Calculated properties

Compound	System	Theory	Remark	Reaction energy per added molecule (from 0 to 0.6 per nm²) [eV]	Reaction energy per added molecule (from 0.6 to 1.3 per nm²) [eV]	Reaction energy per added molecule (from 1.3 to 2.5 per nm²) [eV]	Reaction energy per added molecule (from 2.5 to 3.2 per nm²) [eV]	Reaction energy per added molecule (from 3.2 to 4.4 per nm²) [eV]	Reaction energy per added molecule (from 4.4 to 5.1 per nm²) [eV]
clean Ru(0001)	inhibitor layer of acetic acid (bound by AcOH → C2H3O2* + ½ H2), 1.57 nm² of surface per supercell	rev-vdW-DF2//r²SCAN+rVV10	r2SCAN+rVV10 missed its lab check on layers' densities and losses	-1.35	-1.42	-1.49	-1.43	-1.50	-1.50